First-principles data

gas-phase ligand exchange between MoH₂(O)Cl₂ and AlH₃ to form MoH₃(O)Cl and AlH₂Cl / ωB97X-D3(BJ) / reaction entropy at 298 K and 1 bar: 15.1 J/(mol K) / zero-point contribution to the reaction enthalpy: 4.6 kJ/mol
gas-phase ligand exchange Pt(CH3)3Cp + AlH3 → PtH(CH3)3 + AlH2Cp / ωB97X-D3(BJ) (remark: a species has a lower, rearranged form) / reaction entropy at 298 K and 1 bar: 41.5 J/(mol K)
gas-phase protolysis Ta(N(CH₃)₂)5 + CH₃OH → Ta(N(CH₃)₂)4(CH₃O) + HN(CH₃)₂ / ωB97X-D3(BJ) / reaction entropy at 298 K and 1 bar: 28.9 J/(mol K) / zero-point contribution to the reaction enthalpy: 2.1 kJ/mol
gas-phase ligand exchange Ir(acac)3 + AlH3 → IrH(acac)2 + AlH2(acac), acac: acetylacetonate / ωB97X-D3(BJ) / reaction entropy at 298 K and 1 bar: 46.6 J/(mol K) / zero-point contribution to the reaction enthalpy: 8.3 kJ/mol
ligand-exchange reaction (cod)PtH(CH₃) + AlH₃ → (cod)PtH₂ + AlH₂(CH₃) in the gas phase, cod: 1,5-cyclooctadiene / ωB97X-D3(BJ) / reaction entropy at 298 K and 1 bar: 22.7 J/(mol K) / zero-point contribution to the reaction enthalpy: 1.7 kJ/mol
gas-phase abstraction reaction of GeH₄ with CF₃ to give GeH₃ and CHF₃ / ωB97X-D3(BJ) / reaction entropy at 298 K and 1 bar: 7.5 J/(mol K) / zero-point contribution to the reaction enthalpy: 9.3 kJ/mol
gas-phase ligand exchange between ScCl₃ and BBr₃ to form ScBrCl₂ and BBr₂Cl / ωB97X-D3(BJ) / reaction entropy at 298 K and 1 bar: 16.6 J/(mol K) / zero-point contribution to the reaction enthalpy: 0.7 kJ/mol
gas-phase ligand exchange between SiHCl₂CH₂CH₃ and Zn(C₂H₅)₂ to form SiHCl(CH₂CH₃)₂ and Zn(C₂H₅)Cl / ωB97X-D3(BJ) / reaction entropy at 298 K and 1 bar: -4.1 J/(mol K) / zero-point contribution to the reaction enthalpy: 2.9 kJ/mol
gas-phase ligand exchange between TiBr₄ and GeH₄ to form TiHBr₃ and GeH₃Br / ωB97X-D3(BJ) / reaction entropy at 298 K and 1 bar: 35.7 J/(mol K) / zero-point contribution to the reaction enthalpy: -0.5 kJ/mol
gas-phase oxidative addition Ru(cod)(CO)2 + SiH2Cl2 → Ru(SiH2Cl)(cod)Cl(CO)2, cod: 1,5-cyclooctadiene / ωB97X-D3(BJ) / reaction entropy at 298 K and 1 bar: -185.6 J/(mol K) / zero-point contribution to the reaction enthalpy: 7.9 kJ/mol
gas-phase reaction Sn(CH₃)₄ + HCl → Sn(CH₃)₃Cl + CH₄ / ωB97X-D3(BJ) / reaction entropy at 298 K and 1 bar: 3.2 J/(mol K) / zero-point contribution to the reaction enthalpy: 9.2 kJ/mol
gas-phase ligand exchange between TaH₃I₂ and SiH₄ to form TaH₄I and SiH₃I / ωB97X-D3(BJ) / reaction entropy at 298 K and 1 bar: 13.0 J/(mol K) / zero-point contribution to the reaction enthalpy: -3.8 kJ/mol
the gas-phase ligand exchange RhCl3 + SiH3N(CH3)2 → Rh(N(CH3)2)Cl2 + SiH3Cl / ωB97X-D3(BJ) (remark: a ground state's spin is unsure) / reaction entropy at 298 K and 1 bar: 7.0 J/(mol K) / zero-point contribution to the reaction enthalpy: -2.7 kJ/mol
gas-phase oxidative-addition pathway from CuCl + GeH₄ to CuH(GeH₃)Cl / ωB97X-D3(BJ) (remark: a species has a lower, rearranged form; a species is a high-lying triplet, not what would really form) / reaction entropy at 298 K and 1 bar: -84.8 J/(mol K) / zero-point contribution to the reaction enthalpy: -5.3 kJ/mol
gas-phase oxidative addition Cu(hfac) + NH3 → CuH(hfac)(NH2), hfac: hexafluoroacetylacetonate / ωB97X-D3(BJ) (remark: a species has a lower, rearranged form; a species is a high-lying triplet, not what would really form) / reaction entropy at 298 K and 1 bar: -124.3 J/(mol K) / zero-point contribution to the reaction enthalpy: -10.7 kJ/mol
the gas-phase ligand exchange ReF6 + SiH2Cl2 → ReClF5 + SiH2ClF / ωB97X-D3(BJ) / reaction entropy at 298 K and 1 bar: 13.7 J/(mol K) / zero-point contribution to the reaction enthalpy: 2.1 kJ/mol